Crystal  Symmetry  System  Method  Remark  Magnesium-25 quadrupole coupling constant eQV_zz/h [MHz]  net unpaired spin inside the atomic Voronoi polyhedron [electrons]
MgO  Fm-3m  Sc on Mg's site next to interstitial H, charge +1, spin 1/2, about C3v symmetry, nucleus: Mg with 6 O at 2.08 to 2.11 Å, 3.38 Å from the atom with the most spin, mean of 3 alike  r2SCAN on HSE06 geometries  this charge is never the stable one  -1.01  0.003